DD-PBE0 on HSE06 geometries gives a defect pair of Zr-site Ti and Zr-site La in monoclinic zirconium oxide (P21/c, no. 14) (charge -2, spin 1/2, about C1 symmetry, nucleus: Zr with 7 O at 2.06 to 2.23 Å, 3.27 Å from the atom with the most spin) (remark: hardly checked against measurements for such a metal; the isotropic part lacks core polarization) a ⁹¹Zr dipolar hyperfine term T (A∥ = a_iso + 2T) of -0.33 MHz.
LAK on r²SCAN geometries gives Bi-doped Si3Ge (P-4m2, 3.12% of Ge sites substituted, 3.8×10²⁰ cm⁻³) (atomically ordered alloy, neutral dopants on a regular lattice, r2SCAN cell of the dopant-free crystal, SOC off) (remark: not checked against measurements) an energy shift on doping of the lowest component of the split conduction band minimum of -0.149 eV, a spectral weight of the lowest CBM-derived level of 84 %, a shift of the second-lowest split CBM level upon doping of 0.233 eV and a spectral weight of the second-lowest sublevel of the split CBM of 11 %.